Relaxed structures from a DFT study of an O vacancy near the interface of Al2O3 on In-terminated InP(001)

They can include metastable forms and reference structures, such as a clean host or a free molecule. Learned potentials proposed many of the starting structures, and made any amorphous part.

A periodic cell (Al58H2In56O97P48, charge -1, net moment 1 μB), relaxed in r2SCAN:
261
Lattice="11.8136 0 0 0 11.8136 0 0.3338 0.4991 31.6408" pbc="T T T"
In 0.46 0.144 0.017
O 7.916 10.847 0.069
In 9.025 3.089 0.197
In 11.48 6.304 0.188
In 2.747 3.379 0.3
In 6.096 0.041 0.405
In 2.922 9.102 0.998
In 8.912 9.229 0.953
P 4.445 4.872 1.586
P 7.389 1.813 1.702
P 1.483 1.728 1.806
P 10.272 4.691 1.756
P 7.23 7.573 1.795
P 1.316 7.454 1.867
P 10.619 10.819 1.868
P 4.529 10.685 2.02
In 5.83 3.347 3.1
In 8.928 0.341 3.215
In 11.809 3.228 3.215
In 8.769 6.17 3.242
In 2.987 6.088 3.267
In 11.826 9.157 3.33
In 2.943 0.374 3.366
In 5.97 9.076 3.405
P 4.5 1.833 4.741
P 7.334 4.68 4.737
P 10.315 7.63 4.733
P 10.333 1.812 4.769
P 1.476 4.662 4.761
P 4.38 7.644 4.793
P 1.529 10.608 4.807
P 7.464 10.659 4.751
In 5.953 0.309 6.201
In 11.815 0.294 6.207
In 2.973 3.226 6.236
In 8.84 3.255 6.228
In 5.902 6.177 6.222
In 11.82 6.177 6.202
In 8.889 9.139 6.22
In 2.977 9.143 6.289
P 1.495 1.745 7.717
P 7.402 1.763 7.734
P 4.441 4.703 7.723
P 10.34 4.717 7.71
P 1.475 7.651 7.719
P 7.393 7.667 7.699
P 4.477 10.642 7.715
P 10.361 10.615 7.706
In 2.977 0.274 9.191
In 8.888 0.273 9.18
In 5.924 3.242 9.193
In 11.821 3.231 9.174
In 2.963 6.177 9.175
In 8.879 6.203 9.177
In 5.93 9.143 9.184
In 11.822 9.137 9.182
P 10.366 1.741 10.673
P 4.453 1.761 10.672
P 1.474 4.726 10.661
P 7.412 4.724 10.666
P 4.463 7.631 10.657
P 10.367 7.654 10.681
P 1.48 10.611 10.668
P 7.418 10.606 10.67
In 5.97 0.307 12.13
In 2.952 3.244 12.108
In 8.896 3.247 12.121
In 2.937 9.079 12.087
In 8.887 9.125 12.142
In 11.831 0.267 12.173
In 5.95 6.184 12.163
In 11.835 6.184 12.18
P 4.444 10.569 13.479
P 1.475 1.812 13.61
P 7.439 1.801 13.623
P 4.449 4.684 13.604
P 10.329 10.595 13.649
P 10.377 4.673 13.651
P 7.474 7.618 13.659
P 1.499 7.662 13.679
In 2.996 0.251 14.911
In 5.964 9.198 14.968
In 8.932 0.352 15.121
In 5.881 3.202 15.11
In 2.973 6.11 15.1
In 11.81 3.219 15.198
In 8.924 6.096 15.177
In 11.761 9.092 15.156
P 4.59 7.613 16.447
P 1.37 10.825 16.43
P 4.562 1.492 16.477
P 7.268 10.79 16.466
P 7.403 4.592 16.648
P 10.447 1.668 16.734
P 1.552 4.665 16.654
P 10.471 7.474 16.736
In 2.943 9.166 17.41
In 8.806 9.144 17.536
In 2.849 2.746 17.802
In 6.298 6.456 17.958
In 8.83 3.011 18.17
In 0.561 0.696 18.327
O 1.486 7.966 18.339
In 6.023 0.353 18.426
In 0.432 6.196 18.432
O 7.289 8.12 18.602
O 7.762 1.396 19.126
O 4.379 3.264 19.139
H 9.54 4.1 19.317
O 2.67 10.146 19.31
O 8.62 10.245 19.36
O 3.335 5.957 19.649
O 4.264 0.658 19.738
Al 1.304 9.009 19.728
O 5.625 10.248 19.82
O 0.656 4.57 19.877
O 6.028 5.789 19.949
Al 7.132 9.3 19.924
Al 4.55 4.782 19.961
O 11.407 9.334 19.989
O 11.585 11.782 20.138
Al 1.062 2.921 20.255
Al 10.111 10.66 20.311
Al 3.968 10.817 20.325
O 11.681 6.919 20.593
Al 4.358 2.194 20.731
Al 7.936 1.381 20.932
O 11.359 2.447 20.971
O 6.217 2.144 21.1
Al 3.044 6.772 21.125
O 2.225 8.293 21.081
O 2.543 2.871 21.184
O 9.512 0.428 21.32
Al 0.393 5.475 21.371
O 7.126 8.206 21.371
Al 6.158 6.685 21.517
Al 10.936 8.323 21.481
O 4.688 3.971 21.559
O 9.541 9.541 21.6
O 8.491 3.026 21.685
Al 11.345 0.788 21.836
O 3.172 10.595 21.989
Al 10.211 3.233 22.123
Al 6.663 3.633 22.11
O 2.062 5.6 22.1
O 4.496 6.871 22.123
O 7.268 11.906 22.097
O 4.238 1.129 22.321
O 10.884 4.856 22.383
O 1.227 0.866 22.542
O 6.864 5.398 22.526
Al 3.028 4.037 22.57
O 9.836 7.361 22.608
Al 2.129 9.21 22.616
Al 8.439 8.538 22.665
O 0.31 9.023 22.671
Al 5.916 1.016 22.786
Al 8.914 11.467 22.987
Al 2.831 12.074 22.997
O 10.807 11.427 23.224
O 10.951 2.223 23.387
O 6.445 2.624 23.549
Al 10.203 5.999 23.638
O 1.579 3.677 23.74
O 2.847 8.055 23.778
O 4.112 4.7 23.855
O 8.496 9.942 23.852
Al 1.034 1.984 23.962
Al 3.785 6.518 23.975
O 7.577 7.657 23.996
Al 11.738 10.181 23.983
O 8.762 1.086 24.11
Al 7.17 5.975 24.226
O 1.762 10.298 24.223
O 8.881 5.136 24.383
O 2.762 1.191 24.531
O 6.095 12.184 24.544
O 11.688 6.311 24.576
Al 7.259 1.687 24.784
Al 1.149 5.053 24.865
O 5.286 6.797 24.852
Al 10.252 1.565 25.05
Al 2.375 8.937 25.247
Al 8.137 8.9 25.28
O 12.035 1.355 25.387
Al 5 4.495 25.376
O 6.743 4.701 25.382
O 2.587 5.902 25.381
O 10.963 9.506 25.406
O 6.322 9.507 25.562
O 9.422 7.518 25.719
Al 8.487 4.068 25.831
O 10.183 3.26 25.895
Al 11.345 7.716 25.865
Al 6.024 11.181 26.017
Al 3.652 1.345 26.062
O 4.591 2.9 26.107
Al 5.377 8.11 26.067
O 7.778 2.446 26.228
O 1.013 4.223 26.434
O 1.221 8.266 26.365
O 3.703 8.711 26.355
O 9.695 12.197 26.413
O 4.514 11.745 26.708
O 8.557 9.653 26.885
Al 10.236 10.457 26.893
Al 0.71 0.927 26.996
O 4.498 5.263 27.005
Al 11.362 3.552 27.212
Al 2.602 5.037 27.151
O 11.088 6.499 27.192
Al 9.322 6.59 27.219
O 6.567 7.389 27.217
O 12.031 11.12 27.23
O 2.354 1.398 27.297
O 6.888 12.028 27.35
O 8.688 4.967 27.367
Al 8.412 1.167 27.514
Al 2.571 8.041 27.751
Al 4.824 3.576 27.876
O 11.488 1.957 28.001
O 1.9 6.377 28.107
Al 7.626 8.784 28.245
Al 5.586 6.248 28.261
O 3.078 3.741 28.352
O 10.777 9.388 28.428
O 4.146 7.481 28.506
Al 5.354 12.087 28.514
O 4.87 2.002 28.599
O 6.237 4.515 28.565
Al 12.06 6.095 28.577
O 8.833 7.415 28.637
O 6.047 9.616 28.599
O 8.773 2.551 28.662
Al 7.988 4.119 28.819
O 11.656 4.386 28.795
O 1.954 9.484 28.845
Al 0.356 10.362 28.798
Al 3.044 1.881 28.935
O 9.176 11.992 28.947
O 3.662 11.889 29.312
Al 10.505 1.287 29.365
Al 5.149 8.477 29.572
Al 9.976 8.357 29.686
O 11.438 7.078 29.818
O 8.419 9.462 29.761
O 6.115 7.014 29.895
O 11.698 11.739 29.866
Al 2.991 10.452 29.957
Al 8.023 11.137 29.972
O 6.434 11.975 29.986
O 1.715 2.126 30.118
Al 0.551 3.47 30.174
O 8.323 4.722 30.442
O 10.89 2.474 30.727
O 4.133 9.314 30.701
H 4.226 3.05 30.896
O 1.244 4.739 31.182
O 10.346 8.445 31.439
O 2.066 10.822 31.397
In 6.947 6.105 31.591

A periodic cell (Al58H2In56O97P48), relaxed in r2SCAN:
261
Lattice="11.8136 0 0 0 11.8136 0 0.3338 0.4991 31.6408" pbc="T T T"
In 6.498 5.695 0.028
In 0.507 0.144 0.084
O 7.893 10.852 0.098
In 9.018 3.05 0.173
In 2.776 3.299 0.213
In 11.526 6.299 0.183
In 6.073 0.058 0.402
In 8.929 9.236 0.901
In 2.945 9.115 1.031
P 4.525 4.758 1.532
P 7.413 1.788 1.695
P 10.3 4.661 1.706
P 1.546 1.733 1.821
P 1.366 7.425 1.847
P 7.321 7.499 1.768
P 10.643 10.793 1.856
P 4.568 10.675 2.039
In 5.896 3.289 3.138
In 8.964 0.323 3.197
In 11.832 3.216 3.191
In 3.075 6.082 3.208
In 8.855 6.114 3.256
In 0.046 9.126 3.311
In 2.981 0.356 3.384
In 5.983 9.013 3.363
P 4.537 1.808 4.742
P 10.362 1.801 4.735
P 1.548 4.647 4.682
P 7.376 4.663 4.725
P 10.361 7.606 4.712
P 7.502 10.597 4.678
P 4.418 7.609 4.765
P 1.551 10.584 4.777
In 5.997 0.254 6.165
In 11.839 0.278 6.172
In 2.999 3.215 6.217
In 8.878 3.232 6.216
In 0.074 6.15 6.16
In 5.941 6.155 6.212
In 8.925 9.117 6.195
In 3 9.123 6.258
P 1.508 1.734 7.665
P 7.43 1.733 7.685
P 4.463 4.695 7.686
P 10.384 4.707 7.659
P 1.503 7.638 7.681
P 7.417 7.661 7.657
P 4.499 10.621 7.669
P 10.384 10.611 7.659
In 2.988 0.264 9.141
In 5.951 3.225 9.146
In 11.837 3.208 9.141
In 2.992 6.172 9.148
In 8.911 6.197 9.126
In 11.84 9.134 9.141
In 8.916 0.262 9.151
In 5.949 9.131 9.151
P 10.37 1.742 10.644
P 4.46 1.755 10.599
P 1.49 4.711 10.595
P 7.428 4.731 10.599
P 4.476 7.636 10.616
P 10.362 7.674 10.621
P 1.491 10.612 10.618
P 7.438 10.598 10.613
In 5.973 0.298 12.05
In 2.979 3.247 12.049
In 11.828 0.25 12.138
In 8.892 3.262 12.086
In 5.978 6.199 12.119
In 11.838 6.186 12.078
In 2.949 9.091 12.053
In 8.875 9.119 12.12
P 4.498 10.554 13.422
P 1.505 1.799 13.529
P 7.365 1.838 13.539
P 4.459 4.712 13.535
P 10.355 4.75 13.568
P 1.494 7.635 13.579
P 10.31 10.594 13.618
P 7.448 7.643 13.653
In 3.079 0.273 14.819
In 8.825 0.366 15.006
In 11.891 3.336 15.02
In 3.004 6.156 15.036
In 5.942 9.207 15.025
In 5.834 3.234 15.087
In 11.718 8.99 15.066
In 8.914 6.139 15.169
P 1.512 10.638 16.178
P 10.34 1.877 16.419
P 4.461 1.588 16.471
P 1.665 4.618 16.547
P 4.546 7.627 16.491
P 7.238 10.846 16.479
P 7.385 4.607 16.606
P 10.378 7.546 16.75
In 2.888 9.098 17.6
In 11.813 12.036 17.608
In 8.872 9.423 17.727
In 6.319 6.466 17.949
In 2.672 2.582 17.963
In 8.841 3.071 18.107
In 0.428 6.129 18.143
In 6.013 0.537 18.323
O 1.339 7.949 18.451
O 10.351 10.925 18.48
O 7.316 8.101 18.585
O 7.817 1.46 19.076
O 4.395 3.177 19.148
H 9.684 4.089 19.226
O 2.46 10.149 19.37
O 8.214 10.261 19.633
O 3.387 5.935 19.662
O 4.366 0.545 19.769
O 0.563 4.737 19.862
Al 4.578 4.72 19.934
O 6.058 5.731 19.946
Al 1.156 8.896 19.924
O 5.285 9.801 19.941
Al 6.892 9.15 19.964
Al 1.082 3.057 20.207
Al 9.893 10.653 20.218
Al 3.853 10.713 20.334
O 11.559 9.806 20.479
Al 4.396 2.148 20.737
O 11.755 7.286 20.745
Al 8.037 1.388 20.876
O 11.451 2.41 20.971
O 6.273 2.09 21.085
Al 3.108 6.785 21.122
O 9.78 0.42 21.198
O 2.538 2.922 21.207
O 2.311 8.316 21.177
Al 0.387 5.711 21.326
O 7.121 8.103 21.427
Al 6.163 6.601 21.53
O 8.564 3.025 21.612
O 4.745 3.938 21.557
Al 10.947 8.564 21.749
O 9.462 9.67 21.741
Al 10.269 3.325 22.043
O 3.116 10.638 22.042
Al 6.676 3.603 22.08
O 2.063 5.651 22.084
O 7.44 11.934 22.071
Al 11.306 0.938 22.17
O 4.523 6.84 22.17
O 4.294 1.124 22.337
O 10.896 4.968 22.315
O 6.916 5.348 22.538
O 1.234 0.891 22.645
Al 3.033 4.08 22.561
Al 6.008 0.993 22.737
O 9.837 7.46 22.723
Al 8.364 8.533 22.722
Al 2.172 9.233 22.703
O 0.375 9.031 22.951
Al 8.975 11.342 22.999
Al 2.874 12.109 23.04
O 10.914 2.298 23.384
O 10.836 11.451 23.377
O 6.531 2.597 23.519
Al 10.233 6.037 23.653
O 1.582 3.734 23.765
O 4.11 4.722 23.851
O 2.923 8.117 23.866
O 8.452 9.917 23.942
Al 3.785 6.537 23.968
O 8.822 1.021 24.118
Al 1.166 2.042 24.058
O 7.538 7.626 24.069
Al 7.265 5.916 24.217
Al 11.839 10.268 24.174
O 8.942 5.127 24.415
O 1.851 10.389 24.38
O 6.156 12.158 24.516
O 2.821 1.285 24.554
O 11.699 6.335 24.613
Al 7.325 1.66 24.754
Al 1.155 5.085 24.896
O 5.237 6.733 24.942
Al 10.247 1.578 25.095
Al 8.126 8.879 25.35
Al 2.425 8.973 25.336
O 12.048 1.403 25.404
Al 5.001 4.658 25.403
O 6.77 4.721 25.415
O 2.598 5.912 25.414
O 10.964 9.543 25.507
O 6.313 9.501 25.612
O 9.419 7.537 25.772
Al 8.49 4.076 25.893
Al 11.354 7.745 25.904
O 10.187 3.271 25.961
Al 6.059 11.198 26.018
Al 3.711 1.432 26.089
O 4.59 3.016 26.127
Al 5.383 8.094 26.095
O 7.805 2.436 26.207
O 1.238 8.289 26.419
O 9.712 0.425 26.491
O 1.019 4.239 26.465
O 3.732 8.705 26.46
O 4.555 11.805 26.699
O 8.552 9.669 26.943
Al 10.221 10.486 26.945
Al 0.74 0.955 27.011
O 4.485 5.333 27.076
Al 11.378 3.564 27.248
Al 2.607 5.056 27.171
O 11.089 6.507 27.218
O 2.38 1.438 27.3
Al 9.323 6.605 27.263
O 6.545 7.419 27.296
O 12.061 11.155 27.265
O 8.652 4.999 27.436
O 6.918 12.038 27.376
Al 8.399 1.244 27.575
Al 2.59 8.047 27.819
Al 4.816 3.634 27.895
O 11.516 1.968 28.047
O 1.913 6.386 28.14
Al 5.541 6.304 28.335
Al 7.635 8.808 28.299
O 3.071 3.766 28.394
O 10.798 9.414 28.457
Al 5.381 12.126 28.508
O 4.882 2.037 28.577
Al 12.073 6.102 28.586
O 4.133 7.506 28.642
O 8.562 2.636 28.74
O 6.164 4.598 28.673
O 8.843 7.433 28.688
O 6.079 9.665 28.665
O 11.647 4.401 28.829
Al 0.404 10.35 28.802
Al 3.066 1.902 28.942
Al 7.893 4.22 28.917
O 1.99 9.497 28.899
O 9.207 12.076 29.017
O 3.683 11.921 29.316
Al 10.638 1.202 29.422
Al 5.17 8.542 29.626
Al 10.009 8.374 29.705
O 11.466 7.092 29.826
O 8.465 9.505 29.8
O 11.779 11.699 29.916
O 6.147 7.09 29.964
Al 3.024 10.495 29.993
Al 8.031 11.18 29.989
O 6.446 12.025 29.994
O 1.737 2.132 30.143
Al 0.566 3.472 30.18
O 8.15 4.813 30.615
O 10.907 2.464 30.731
O 4.177 9.384 30.756
H 4.295 2.95 30.877
O 1.287 4.727 31.185
O 2.121 10.856 31.447
O 10.39 8.439 31.453

A periodic cell (Al58H2In56O97P48, charge +1, net moment 1 μB), relaxed in r2SCAN:
261
Lattice="11.8136 0 0 0 11.8136 0 0.3338 0.4991 31.6408" pbc="T T T"
In 6.495 5.696 0.021
In 0.509 0.148 0.076
O 7.889 10.855 0.1
In 9.012 3.047 0.164
In 2.771 3.294 0.202
In 11.527 6.29 0.174
In 6.066 0.055 0.4
In 8.922 9.231 0.888
In 2.942 9.109 1.022
P 4.525 4.748 1.529
P 7.413 1.781 1.694
P 10.3 4.653 1.702
P 1.55 1.727 1.821
P 1.366 7.416 1.844
P 7.322 7.492 1.767
P 10.642 10.783 1.849
P 4.567 10.664 2.039
In 5.895 3.279 3.131
In 8.964 0.311 3.188
In 11.829 3.207 3.184
In 3.074 6.071 3.2
In 8.856 6.103 3.248
In 0.043 9.115 3.301
In 2.98 0.343 3.379
In 5.982 9.001 3.357
P 4.538 1.794 4.74
P 10.364 1.786 4.731
P 1.549 4.634 4.678
P 7.379 4.65 4.722
P 10.362 7.593 4.709
P 7.503 10.583 4.676
P 4.419 7.593 4.763
P 1.551 10.568 4.773
In 5.998 0.236 6.161
In 11.84 0.262 6.167
In 2.999 3.199 6.213
In 8.879 3.215 6.211
In 0.074 6.134 6.155
In 5.942 6.138 6.208
In 8.925 9.101 6.191
In 3 9.105 6.254
P 1.511 1.714 7.664
P 7.434 1.713 7.681
P 4.465 4.676 7.683
P 10.388 4.687 7.655
P 1.506 7.617 7.679
P 7.42 7.641 7.655
P 4.502 10.598 7.668
P 10.387 10.592 7.657
In 2.991 0.241 9.142
In 5.953 3.202 9.145
In 11.84 3.188 9.14
In 2.995 6.151 9.149
In 8.913 6.172 9.126
In 11.843 9.112 9.139
In 8.919 0.242 9.151
In 5.949 9.104 9.155
P 4.463 1.733 10.598
P 10.374 1.72 10.642
P 1.494 4.689 10.596
P 7.43 4.704 10.598
P 4.481 7.605 10.623
P 10.366 7.649 10.617
P 1.497 10.585 10.617
P 7.44 10.575 10.609
In 11.835 0.225 12.139
In 5.978 0.275 12.055
In 2.982 3.222 12.058
In 8.896 3.236 12.092
In 5.979 6.157 12.133
In 11.843 6.164 12.085
In 2.953 9.063 12.061
In 8.874 9.091 12.119
P 4.502 10.532 13.42
P 1.506 1.775 13.531
P 7.366 1.817 13.543
P 4.47 4.662 13.554
P 10.357 4.728 13.568
P 1.502 7.604 13.586
P 7.453 7.609 13.648
P 10.314 10.566 13.606
In 3.096 0.261 14.834
In 8.839 0.342 15.007
In 11.887 3.307 15.032
In 5.948 9.175 15.021
In 5.833 3.173 15.136
In 3.01 6.113 15.05
In 11.718 8.967 15.067
In 8.914 6.108 15.181
P 1.493 10.638 16.161
P 10.33 1.858 16.422
P 4.515 1.481 16.52
P 4.543 7.609 16.488
P 7.25 10.812 16.459
P 1.681 4.562 16.555
P 7.38 4.588 16.618
P 10.392 7.515 16.747
In 2.865 9.088 17.562
In 11.852 12.065 17.637
In 8.915 9.419 17.72
In 2.712 2.484 17.999
In 6.33 6.467 17.951
In 8.801 3.011 18.119
In 0.474 6.102 18.152
O 1.327 7.95 18.438
In 6.029 0.292 18.486
O 10.385 10.928 18.473
O 7.292 8.133 18.573
O 7.799 1.392 19.099
O 4.367 3.221 19.149
H 9.654 4.021 19.237
O 2.491 10.122 19.352
O 8.247 10.283 19.602
O 3.362 5.971 19.664
O 4.232 0.636 19.757
O 5.405 10.117 19.812
O 0.561 4.739 19.869
Al 4.555 4.755 19.934
O 6.039 5.764 19.945
Al 1.156 8.886 19.922
Al 6.916 9.201 19.944
Al 1.073 3.063 20.229
Al 9.917 10.672 20.217
Al 3.82 10.794 20.319
O 11.578 9.822 20.482
Al 4.375 2.191 20.749
O 11.764 7.299 20.739
Al 8.033 1.398 20.893
O 11.441 2.42 20.979
O 6.257 2.103 21.087
Al 3.091 6.794 21.141
O 9.778 0.429 21.207
O 2.531 2.941 21.217
O 2.312 8.331 21.179
Al 0.377 5.721 21.332
O 7.071 8.162 21.413
Al 6.152 6.626 21.533
O 8.553 3.036 21.616
O 4.734 3.965 21.556
Al 10.947 8.574 21.747
O 9.461 9.671 21.716
O 3.121 10.652 22.026
Al 10.257 3.338 22.053
Al 6.668 3.62 22.081
O 2.049 5.662 22.094
O 7.43 11.944 22.076
Al 11.303 0.954 22.182
O 4.515 6.859 22.172
O 4.288 1.136 22.345
O 10.886 4.981 22.315
O 6.912 5.369 22.53
O 1.233 0.905 22.65
Al 3.023 4.098 22.576
Al 5.999 1.01 22.747
O 9.827 7.469 22.706
Al 8.359 8.553 22.709
Al 2.169 9.25 22.702
O 0.372 9.041 22.953
Al 8.97 11.366 23.007
Al 2.871 12.115 23.051
O 10.906 2.311 23.389
O 10.831 11.462 23.379
O 6.525 2.614 23.521
Al 10.223 6.056 23.655
O 1.579 3.746 23.773
O 4.109 4.738 23.855
O 2.923 8.134 23.864
O 8.455 9.93 23.931
Al 3.782 6.554 23.985
O 7.535 7.643 24.049
O 8.815 1.04 24.121
Al 1.17 2.053 24.068
Al 7.256 5.934 24.216
Al 11.837 10.281 24.174
O 8.935 5.139 24.409
O 1.858 10.41 24.362
O 6.151 12.175 24.521
O 2.82 1.296 24.561
O 11.695 6.351 24.607
Al 7.318 1.679 24.762
Al 1.149 5.102 24.9
O 5.243 6.752 24.941
Al 10.244 1.594 25.1
Al 8.127 8.893 25.342
Al 2.429 8.995 25.333
O 12.046 1.415 25.407
Al 5.002 4.658 25.404
O 6.768 4.732 25.411
O 2.594 5.929 25.413
O 10.963 9.556 25.505
O 6.318 9.515 25.607
O 9.416 7.546 25.759
Al 8.489 4.091 25.891
Al 11.356 7.76 25.899
O 10.186 3.286 25.961
Al 6.059 11.21 26.021
Al 3.712 1.44 26.096
O 4.592 3.022 26.128
Al 5.386 8.111 26.097
O 7.803 2.452 26.213
O 1.24 8.308 26.411
O 9.711 0.439 26.492
O 1.017 4.255 26.468
O 3.735 8.725 26.456
O 4.554 11.812 26.704
O 8.555 9.678 26.939
Al 10.221 10.499 26.946
Al 0.739 0.968 27.014
O 4.485 5.341 27.071
Al 11.375 3.577 27.249
Al 2.608 5.068 27.173
O 11.089 6.524 27.211
O 2.379 1.449 27.305
Al 9.322 6.618 27.255
O 6.551 7.43 27.293
O 12.06 11.167 27.262
O 8.653 5.012 27.433
O 6.917 12.051 27.378
Al 8.399 1.256 27.578
Al 2.592 8.061 27.813
Al 4.817 3.643 27.896
O 11.517 1.982 28.05
O 1.915 6.401 28.136
Al 5.545 6.313 28.329
Al 7.641 8.817 28.297
O 3.073 3.778 28.397
O 10.8 9.425 28.457
Al 5.38 12.137 28.51
O 4.883 2.047 28.579
Al 12.074 6.116 28.577
O 4.138 7.518 28.631
O 8.573 2.646 28.744
O 6.167 4.607 28.669
O 8.847 7.442 28.684
O 6.087 9.675 28.666
O 11.645 4.416 28.829
Al 0.406 10.36 28.799
Al 3.067 1.913 28.944
Al 7.897 4.23 28.913
O 1.993 9.509 28.894
O 9.205 12.082 29.017
O 3.683 11.933 29.321
Al 10.633 1.213 29.42
Al 5.173 8.55 29.622
Al 10.014 8.378 29.702
O 11.476 7.106 29.82
O 8.47 9.511 29.803
O 11.779 11.711 29.912
O 6.146 7.096 29.962
Al 3.024 10.504 29.99
Al 8.029 11.185 29.988
O 6.445 12.033 29.995
O 1.74 2.147 30.148
Al 0.561 3.482 30.177
O 8.149 4.818 30.614
O 10.907 2.471 30.732
O 4.178 9.39 30.752
H 4.302 2.947 30.879
O 1.282 4.732 31.191
O 2.119 10.857 31.447
O 10.383 8.425 31.456
